DFT results

According to HSE06 ΔSCF on r2SCAN+rVV10 geometries, a C atom (bonded to 3 H and C; C-C 1.53 Å; 0.6 Å above the adsorbate-free surface's top heavy atom) of intact adsorbed GaEt3 on InGaZnO₄ (amorphous, bare surface) (coverage = 0.86/nm2) (remark: not checked against measurements; one small patch, and a learned potential made the glass; partly dissociated, with a bond stretched by over 18%; at best metastable, as a reacted form is lower) has a C 1s binding energy shift relative to C bonded to 3 H and C in gas-phase GaEt3 of -0.29 eV. According to r2SCAN+rVV10, a surface Zn atom (bonded to 3 O, and to Cl of the adsorbate; 1.3 Å below the adsorbate-free surface's top heavy atom) beside reacted SiCl4 (split into Cl3Si (on O) and Cl (on Zn)) on hydroxyl-terminated wurtzite ZnO(0001) with bridging OH at a surface density of 5.6 nm⁻² (coverage = 0.92/nm2) (remark: the slab has an unscreened polarization field; other products may be lower) has a shortest Zn–O bond of 1.96 Å, a length of the longest zinc–oxygen bond of 1.98 Å and a bond length between surface Zn and adsorbate Cl of 2.27 Å. At the HISS level, nitrogen incorporated in place of oxygen in an amorphous oxide of In, Ga and Zn in the atomic ratio 2:1:1 (O site originally coordinated by two Ga at 1.86 and 1.90 Å and one In at 2.05 Å) (remark: a learned potential made the glass; not checked against measurements, and a related check on crystals missed; a single hole may be bound too weakly; one site in one model) shows a charge-state transition level (1+/0) under the CBM of 1.76 eV, a charge-state transition level (0/1-) under the CBM of 0.47 eV, a charge-state transition level (1+/0) referenced to the VBM of 1.63 eV and a charge-state transition level (0/1-) referenced to the VBM of 2.92 eV. According to r2SCAN+rVV10, the reaction Ru(tmm)(CO)3 → Ru(tmm)(CO)2* + CO (Ru(tmm)(CO)3 = tricarbonyl(trimethylenemethane)ruthenium) at a full inhibitor layer of pivalic acid (bound by tBuCOOH + OH* → C5H9O2* + H2O; 2.8 per nm²), less one molecule per cell, on amorphous SiO₂ surface with an OH density of 4.1 nm⁻² (slab cell with a surface area of 1.45 nm²) (remark: not checked against measurements; one patch of a glass that a learned potential made; the slab has a lower form) has a transition-state energy referenced to the reactants at infinite separation of 1.18 eV, a barrier height measured from the adsorbed state of 1.90 eV, an inhibitor-induced shift in transition-state energy (inhibited minus uninhibited surface, each at its best site) of 0.15 eV, an energy change of reaction from isolated reactants to adsorbed products of 0.77 eV and an overall reaction energy, separated reactants to separated products of 1.08 eV. At the RPBE level, a substitutional Mg atom (MgIr) in fcc iridium (remark: the same calculation in PBEsol missed its lab check) shows a relaxation volume ΔV_rel of 1.0 Å^3, a rate of change of formation energy with (111) in-plane biaxial tensile strain of -30 meV/% and a strain derivative of the defect formation energy under uniaxial tension along [100] of -9 meV/%. According to PBEsol ΔSCF on r2SCAN+rVV10 geometries, a C atom (in C4H10AlO; bonded to H, O and 2 C) of reacted AlMe2(OiPr) (split into C4H10AlFO (with F from the slab, on F) and CH3 (on Si)) on β-Si3N4(0001) with 6.0 F and 6.0 NH per nm² (coverage = 0.67/nm2) (remark: not checked against measurements; other products may be lower) has a C 1s binding energy shift relative to C bonded to H, O and 2 C in gas-phase AlMe2(OiPr) of -0.64 eV. According to r2SCAN+rVV10, SiMe3(NEt2) adsorbed on Mo(110), with half a layer of O in threefold hollows (2×1) (coverage 0.89 per nm², intact) has a net Bader charge of the adsorbate of 0.11 e and a Δφ upon adsorption of -0.79 eV. At the HSE06-D3(BJ)//r2SCAN+rVV10 level, the reaction O-[C3H9Si]* + MoO2Cl2 → O-MoOCl2(O[C3H9Si])* at a full inhibitor layer of (dimethylamino)trimethylsilane (bound by SiMe3(NMe2) + H* → SiC3H9* + C2H7N; 2.5 per nm²), less one molecule per cell, on amorphous Si₂N₂O with surface coverages of 1.7 nm⁻² for NH₂, 3.4 nm⁻² for OH and 3.4 nm⁻² for NH (slab cell with a surface area of 1.18 nm²) (remark: not checked against measurements; an unconfirmed saddle; its edge-sharing tetrahedra may be unusually reactive; one patch of a glass that a learned potential made; the slab has a lower form) shows a transition-state energy referenced to the reactants at infinite separation of 1.04 eV and a barrier height measured from the adsorbed state of 2.31 eV. According to r2SCAN+rVV10, a substrate-free HfO₂ film 5 cation layers thick, cut parallel to the (1̄11) plane of the monoclinic P21/c crystal (2 O replaced by NH on each surface per 44 Å² cell) (remark: not checked against measurements) has a Δd_1,2/d_bulk (cation layers counted from the surface, average of both surfaces) of -1.0 % and a Δd_2,3/d_bulk (cation layers counted from the surface, average of both surfaces) of 0.4 %. At the r2SCAN level, wurtzite Al0.75Sc0.25N with Mg on 2.08% of the cation sites and O on 2.08% of the anion sites (stress-free, one quasi-random Al35Sc12MgN47O cell, lowest unconstrained path found for polarization reversal in 48 formula units) (remark: not checked against measurements) shows a polarisation switching barrier of 73.9 meV per formula unit. According to r2SCAN+rVV10, a surface Ru atom (bonded to 9 Ru, and to Si of the adsorbate; level with the adsorbate-free surface's top heavy atom; one of 2 alike) beside reacted SiH2 (split into SiH (on Ru) and H (on Ru)) on pristine Ru(0001) (coverage = 0.99/nm2) (remark: other products may be lower) has a shortest Ru–Ru bond length of 2.59 Å, a Ru-Ru bond length (max) of 2.85 Å and a bond length between surface Ru and adsorbate Si of 2.36 Å. According to r2SCAN (VASP), the Ga-on-Si substitutional defect at the (0001)-plane I3 (T2) SF in silicon (P6₃/mmc) (defect charge of -1) has a Bader charge of Ga at the site nearest the fault plane of 0.1 e, a minimum Ga–Si separation for the site nearest the fault plane of 2.370 Å, an off-site shift Δr(Ga) at the site closest to the fault of 0.01 Å, a net atomic charge of Ga from Bader analysis, far from the fault of 0.1 e, a distance from Ga to its nearest Si neighbor in the bulk-like region far from the fault of 2.374 Å and a Ga off-site displacement (far from the fault plane) of 0.00 Å. At the transition-state theory on optB88-vdW//r2SCAN+rVV10 level, tris(dimethylamino)silane adsorbed on a full inhibitor layer of aniline (bound by aniline → C6H6N* + ½ H2; 2.0 per nm²) on bare W(110) (1.48 nm² cell) (remark: not checked against measurements; its electronic state is in doubt; with estimated vibrations) shows an activation energy for molecular desorption from the Arrhenius equation at 250 °C of 0.97 eV, a log10 of the rate constant for non-dissociative desorption in s⁻¹ at 150 °C of 6.8, a log10 of the rate constant for non-dissociative desorption in s⁻¹ at 250 °C of 9.0 and a log10 of the rate constant for non-dissociative desorption in s⁻¹ at 350 °C of 10.5. According to PBE0-D3(BJ)//ωB97X-D3(BJ), I atom loss from gaseous ZrOI to form ZrO (remark: not checked against measurements; a ground state's spin is unsure) has a 0 K bond dissociation energy of 3.50 eV. According to HSE06, Cu3AsSe4 (I-42m) (r2SCAN structure) (remark: its Fermi surface is small, so slight doping could change this greatly) has a mean Fermi velocity v_F of 2.84 ×10⁵ m/s. According to HSE06+rVV10 on r2SCAN+rVV10 geometries, one Ag atom on suspended single-layer h-BN with a double vacancy (remark: the same calculation in r2SCAN+rVV10 missed its lab check) has an E_b at the lowest-energy site, relative to the free atom (positive = bound) of 4.21 eV, a transition-state energy for penetration relative to the free atom of -4.12 eV, an energy relative to an adatom on the pristine sheet at its deepest site of -4.03 eV and an energy relative to an adatom on the pristine sheet at the transition state for passing through of -3.94 eV.